[PBE+D3] ZnLiCsF4 (space group P4/mmm): hole mass (harmonic mean over directions) = 1.614 m_e